First-principles data

[HSE06] cubic TaFeIrAl [F-43m]: E_f = -0.58 eV atom⁻¹
[r²SCAN+D3(BJ)] trigonal Hf3S2Se3Te [P3m1]: E_f = -1.56 eV atom⁻¹
[PBEsol+D3(BJ)] tetragonal HgTe [P4_2/mnm]: E_f = 0.05 eV atom⁻¹ [observed: HgTe (F-43m): formation enthalpy = -7.6 kcal/mol (298 K)]
[HSE06] orthorhombic TaAlPt3 [Cmcm]: E_f = -0.96 eV atom⁻¹
[AM05] trigonal CdHgBe2Te4 [P3m1] (remark: doubtful: it includes the strain energy of another functional's geometry): E_f = -0.21 eV atom⁻¹
[r²SCAN+SOC] monoclinic LuScCF2 [C2/m] (remark: doubtful: it includes the strain energy of another functional's geometry): E_f = -2.68 eV atom⁻¹
[LDA] YVSe4 [I41/amd]: E_f = -0.98 eV atom⁻¹
[r²SCAN+SOC] monoclinic Sc2SnS4 [C2/m]: E_f = -1.67 eV atom⁻¹
[r²SCAN] orthorhombic CuPtSn8 [C222]: E_f = -0.04 eV atom⁻¹
[r²SCAN] hexagonal WTi5C6 [P-6m2]: E_f = -0.30 eV atom⁻¹
[GGA-PBEsol] tetragonal ScNbO4 [I4_1/amd]: E_f = -3.00 eV atom⁻¹
[GGA-PBEsol] tetragonal Hf2Ga [I4/mmm]: E_f = -0.35 eV atom⁻¹
[r²SCAN] tetragonal Nb2Ni3RhAl6 [I4mm]: E_f = -0.65 eV atom⁻¹
[PET-MAD-S 1.6 (machine-learned potential)] orthorhombic InGaAlSb3 [Cmc2_1]: E_f = -0.22 eV atom⁻¹
[r²SCAN+rVV10] tetragonal Cs2HfCl4Br2 [I4/mmm]: E_f = -2.32 eV atom⁻¹
[GGA-PBEsol] orthorhombic BaY2S2Se2 [Cccm]: E_f = -1.86 eV atom⁻¹
[GGA-PBEsol] orthorhombic La6Zn3Cd [Amm2]: E_f = -0.22 eV atom⁻¹
[GGA-PBEsol] NbReSSe3 [P3m1] (remark: doubtful: it includes the strain energy of another functional's geometry): E_f = -0.56 eV atom⁻¹
[HSE06] tetragonal K5AuO2Se [P4/mmm]: E_f = -1.09 eV atom⁻¹
[MACE-MPA-0 (machine-learned potential)] cubic ReRuRhGe [F-43m]: E_f = 0.27 eV atom⁻¹
[r²SCAN+rVV10+SOC] orthorhombic TlInF2 [Imma]: E_f = -1.81 eV atom⁻¹
[r²SCAN+SOC] tetragonal BaAuGa3 [I4mm]: E_f = -0.59 eV atom⁻¹
[r²SCAN+rVV10] NaLiBe2Bi2 [P-3m1] (remark: doubtful: it includes the strain energy of another functional's geometry): E_f = -0.10 eV atom⁻¹
[SevenNet-0 (machine-learned potential)] trigonal CsLiTiF6 [P312]: E_f = -3.25 eV atom⁻¹